First-principles data

rMS-RPBEl predicts that AgVS2 [P6_3/mmc, #194] has a formation energy per atom of -0.5 eV atom⁻¹. GGA-PBEsol gives Nb2TiCrN4 [Imma, #74] a formation energy per atom of -1.2 eV atom⁻¹. GGA-PBEsol gives Ti2TaFe [P4/mmm, #123] a formation energy per atom of -0.2 eV atom⁻¹. GGA-PBEsol predicts that InGa3AsBi3 [Amm2] has a formation energy per atom of 0.0 eV atom⁻¹. MACE-MPA-0 (machine-learned potential) predicts that RhIn3 [P42/mnm] has a formation energy per atom of -0.3 eV atom⁻¹. GGA-PBEsol predicts that Cs2InBr4Cl [I4mm, #107] has a formation energy per atom of -1.5 eV atom⁻¹. revTPSS predicts that KH3Cu2S2O10 [C2/m, #12] (remark: doubtful: it includes the strain energy of another functional's geometry) has a formation energy per atom of -1.1 eV atom⁻¹. optB88-vdW predicts that La4Zn3Cu [Pmm2, #25] (remark: doubtful: it includes the strain energy of another functional's geometry) has a formation energy per atom of -0.2 eV atom⁻¹. PET-MAD-S 1.6+D3(BJ) (machine-learned potential) gives ZrICl [P1, #1] (P1 order) a formation energy per atom of -1.6 eV atom⁻¹. rSCAN gives SnTiF6 [Fm-3m, #225] a formation energy per atom of -3.2 eV atom⁻¹. GGA-PBEsol predicts that Mn2Pt2PdNi [P4mm, #99] has a formation energy per atom of -0.1 eV atom⁻¹. MS-PBEl gives Zr2SiC [P6_3/mmc, #194] (remark: doubtful: it includes the strain energy of another functional's geometry) a formation energy per atom of -0.8 eV atom⁻¹.